CrCu$_{2}$ZnN (P4/mmm), -1.5% biaxial strain in the (001) plane by r2SCAN meta-GGA (remark: doubtful) → element-resolved orbital moment for the most magnetic element -0.014 μ_B, elastic strain energy 4.209 meV atom⁻¹, ⟨σ$_{∥}$⟩ (tension positive) -4.087 GPa
L12 Fe$_{3}$Ga, -2.25% uniaxial strain along [111] by DFT (PBEsol) → element-resolved orbital moment for the most magnetic element 0.058 μ_B, elastic strain energy 6.494 meV atom⁻¹, σ$_{uniaxial}$ (tensile > 0) -7.688 GPa
CrRh$_{3}$ (Pm$\bar{3}$m), +1% biaxial strain in the (001) plane by DFT-LDA → element-resolved orbital moment for the most magnetic element -0.009 μ_B, elastic strain energy 4.009 meV atom⁻¹, ⟨σ$_{∥}$⟩ (tension positive) 4.853 GPa
VMnCoPd (Pmmm), on the lattice of VMnCoNi by DFT (PBEsol) (remark: doubtful) → element-resolved orbital moment for the most magnetic element 0.013 μ_B
MnRhCoGe (F$\bar{4}$3m), -2% uniaxial strain along [111] by DFT (PBEsol) → element-resolved orbital moment for the most magnetic element 0.021 μ_B, elastic strain energy 4.873 meV atom⁻¹, σ$_{uniaxial}$ (tensile > 0) -6.398 GPa
MnHg$_{3}$Se$_{4}$ (P$\bar{4}$3m), +0.5% biaxial strain in the (111) plane by DFT (PBEsol) (remark: doubtful: the differences between the cells may be largely numerical noise or rounding) → element-resolved orbital moment for the most magnetic element 0.012 μ_B
LaMnTiSi2 (I-4m2) by DFT-LDA → element-resolved orbital moment for the most magnetic element 0.038 μ_B, ν$_{H}$ 0.301
B2 CoFe (Pm$\bar{3}$m), +1.6% uniaxial strain along [001], other dimensions held by DFT (PBEsol) → element-resolved orbital moment for the most magnetic element 0.056 μ_B, elastic strain energy 2.233 meV atom⁻¹, σ$_{uniaxial}$ (tensile > 0) 4.615 GPa
Ni (Fm-3m), +1.5% biaxial strain in the (110) plane, other dimensions held by DFT-LDA → element-resolved orbital moment for the most magnetic element 0.048 μ_B, elastic strain energy 7.723 meV atom⁻¹, ⟨σ$_{∥}$⟩ (tension positive) 8.292 GPa
MnRuRhGe (F-43m), -1% biaxial strain in the (001) plane by DFT (PBEsol) → element-resolved orbital moment for the most magnetic element 0.032 μ_B, elastic strain energy 2.542 meV atom⁻¹, ⟨σ$_{∥}$⟩ (tension positive) -3.012 GPa
Mn2FeSn (P4/mmm), on the lattice of Mn2FeGe by DFT (PBEsol) → element-resolved orbital moment for the most magnetic element 0.021 μ_B
MnRhCoSi (F$\bar{4}$3m), -3% biaxial strain in the (001) plane, other dimensions held by DFT (PBEsol) → element-resolved orbital moment for the most magnetic element 0.019 μ_B, elastic strain energy 37.91 meV atom⁻¹, ⟨σ$_{∥}$⟩ (tension positive) -17.94 GPa